{"formula": "Cd5SSeTe3", "sg": "Cm", "case": "+3% biaxial strain in the (001) plane", "xc": "Stillinger-Weber (force field)", "volume [Å³ per atom]": 31.7}
{"formula": "PbInPt", "sg": "P4/nmm", "xc": "PET-OMat-S (machine-learned potential)", "volume [Å³ per atom]": 24.6}
{"formula": "Ge5Si10C", "sg": "P3m1", "case": "(0001) plane strained biaxially by +2%, remaining dimensions unchanged", "xc": "DFT (PBEsol)", "density of states within about 0.4 eV of the Fermi level [states/eV per atom]": 0.087, "energy relative to the unstrained cell [meV/atom]": 10.26, "mean in-plane stress, positive in tension [GPa]": 4.091}
{"formula": "Ni4PtCo2Fe", "sg": "Pmmm", "xc": "DFT (PBEsol)", "computed band gap [eV]": 0.00}